Calculated properties

Crystal  Symmetry  Theory  Result
Sn4TiO10  No. 2  DFT-r2SCAN  distance between the nearest titanium and oxygen atoms 1.96 Å; distance between the nearest tin and oxygen atoms 2.03 Å
ZnSr2SbP  No. 36  r2SCAN+rVV10  distance between the nearest zinc and phosphorus atoms 2.33 Å; distance between the nearest zinc and antimony atoms 2.62 Å; distance between the nearest strontium and phosphorus atoms 3.11 Å
LiInI4O12  No. 2  r2SCAN+rVV10  distance between the nearest iodine and oxygen atoms 1.80 Å; distance between the nearest lithium and oxygen atoms 2.08 Å; distance between the nearest indium and oxygen atoms 2.14 Å
BaZrTeO6  P-31c  DFT-r2SCAN  distance between the nearest tellurium and oxygen atoms 1.93 Å; distance between the nearest zirconium and oxygen atoms 2.11 Å; distance between the nearest barium and oxygen atoms 2.73 Å